Calculated properties

RPBE predicts that a single Co adatom on Al(111) with Bi in a quarter of its top layer (remark: not checked against measurements; the adatom is metastable, as it's lower once it enters or rearranges the surface; the adatom is partly embedded, or the surface buckles under it; the added element's arrangement is assumed) has a hopping barrier along the easiest diffusion direction of 0.510 eV and an activation energy for adatom exchange with a surface atom of 0.126 eV.
RPBE gives one adsorbed Mo atom on a (111)-oriented Ag substrate compressed by 3% along both in-plane directions (remark: not checked against measurements) a hopping barrier along the easiest diffusion direction of 0.017 eV.
RPBE predicts that a single In adatom on Os(0001) (remark: the same calculation in r2SCAN+rVV10 missed its lab check on barriers) has a hopping barrier along the easiest diffusion direction of 0.050 eV.
HSE06//r2SCAN+rVV10 predicts that an isolated Bi adatom on Cl-terminated Si(100)-(2×1) (one Cl per dimer atom) (remark: the same calculation in r2SCAN+rVV10 missed its lab check on barriers; the adatom is metastable, as it's lower once it enters or rearranges the surface) has a hopping barrier along the easiest diffusion direction of 0.002 eV and a ΔE_hop, second easiest direction of 0.003 eV.
r2SCAN+rVV10 predicts that a single Ti adatom on bare CoSi2(111), ending in a Si-Co-Si trilayer (remark: this method missed its lab check on barriers) has a hopping barrier along the easiest diffusion direction of 1.730 eV.
r2SCAN+rVV10 predicts that an isolated Pb adatom on single-layer MoTe2 (remark: this method missed its lab check on barriers) has a hopping barrier along the easiest diffusion direction of 0.124 eV.
RPBE gives a single Al adatom on Re(0001) (remark: the same calculation in r2SCAN+rVV10 missed its lab check on barriers) a hopping barrier along the easiest diffusion direction of 0.215 eV.
RPBE gives one Pb adatom on a bare (001)-oriented surface of the tetragonal W2N polymorph with the β-Mo2N crystal structure (remark: the same calculation in r2SCAN+rVV10 missed its lab check on barriers; the surface is metastable, as it has a lower form) a hopping barrier along the easiest diffusion direction of 0.922 eV.
r2SCAN+rVV10 gives a single adsorbed Sb atom on θ-TaN(0001) bearing a full NH layer at the next N positions (remark: this method missed its lab check on barriers; the program warned about an electronic state; the slab's magnetism may be an artefact; an idealized termination) a hopping barrier along the easiest diffusion direction of 0.288 eV.
RPBE predicts that a single Sb adatom on Co(0001) (remark: the same calculation in r2SCAN+rVV10 missed its lab check on barriers) has a hopping barrier along the easiest diffusion direction of 0.042 eV.
PBEsol predicts that Ge_1 on Zr(0001) (remark: the same calculation in r2SCAN+rVV10 missed its lab check on barriers) has a hopping barrier along the easiest diffusion direction of 0.131 eV.
rev-vdW-DF2 predicts that a single Al adatom on diamond(111) with one H on each top C atom (remark: the same calculation in r2SCAN+rVV10 missed its lab check on barriers; the search for paths was incomplete; a lower point lies beside this saddle) has a hopping barrier along the easiest diffusion direction of 0.006 eV.
RPBE predicts that an isolated W adatom on a pseudomorphic Cu monolayer on Ir(111) (remark: not checked against measurements; the adatom is metastable, as it's lower once it enters or rearranges the surface; it may sink or react before it hops; it's partly embedded in the top layer; the added element's arrangement is assumed) has a hopping barrier along the easiest diffusion direction of 1.493 eV and an activation energy for adatom exchange with a surface atom of 0.042 eV.
RPBE gives one adsorbed W atom on a (111)-oriented Au substrate compressed by 1.5% along both in-plane directions (remark: not checked against measurements; the adatom is metastable, as it's lower once it enters or rearranges the surface) a hopping barrier along the easiest diffusion direction of 0.039 eV and an activation energy for adatom exchange with a surface atom of 0.048 eV.
RPBE gives a single Mo atom adsorbed on a pseudomorphic Ti bilayer on Ta(110) (remark: not checked against measurements; the added element's arrangement is assumed) a hopping barrier along the easiest diffusion direction of 0.261 eV.
r2SCAN+rVV10 predicts that Ag_1 on Mo(100) (remark: this method missed its lab check on barriers; the slab's magnetism may be an artefact) has a hopping barrier along the easiest diffusion direction of 0.450 eV and a ΔE_hop, second easiest direction of 0.485 eV.
PBEsol gives Ir_1 on Nb(110) (remark: the same calculation in r2SCAN+rVV10 missed its lab check on barriers) a hopping barrier along the easiest diffusion direction of 0.625 eV.
HSE06//r2SCAN+rVV10 gives an isolated Ir atom adsorbed on the basal plane of single-layer 1T-PtSe2 (remark: the same calculation in r2SCAN+rVV10 missed its lab check on barriers; the adatom is metastable, as it's lower once it enters or rearranges the surface; it may sink or react before it hops) a hopping barrier along the easiest diffusion direction of 1.017 eV.
rev-vdW-DF2 predicts that an isolated Sb atom on pristine Pnma-NiSi(010) (b < a, c) (remark: the same calculation in r2SCAN+rVV10 missed its lab check on barriers; probably depends on the cell's size; the thin slab distorts; the surface is metastable, as it has a lower form) has a hopping barrier along the easiest diffusion direction of 0.465 eV and a ΔE_hop, second easiest direction of 0.639 eV.
r2SCAN+rVV10 gives a single Co adatom on Pt(111) under 1.5% of biaxial compression (remark: not checked against measurements) a hopping barrier along the easiest diffusion direction of 0.182 eV.
r2SCAN+rVV10 gives P_1 on Cu(110) (remark: this method missed its lab check on barriers) a hopping barrier along the easiest diffusion direction of 0.420 eV and a ΔE_hop, second easiest direction of 1.684 eV.
HSE06//r2SCAN+rVV10 predicts that Pt single adatom on one-layer MoS2, 3% biaxial stretch (remark: the same calculation in r2SCAN+rVV10 missed its lab check on barriers) has a hopping barrier along the easiest diffusion direction of 0.662 eV.
r2SCAN+rVV10 predicts that an isolated Ir atom adsorbed on the basal plane of single-layer 1T-ZrS2 (remark: this method missed its lab check on barriers; the search for paths was incomplete) has a hopping barrier along the easiest diffusion direction of 0.528 eV.
r2SCAN+rVV10 predicts that Fe_1 on Pd(111) (remark: this method missed its lab check on barriers; the slab's magnetism may be an artefact) has a hopping barrier along the easiest diffusion direction of 0.141 eV.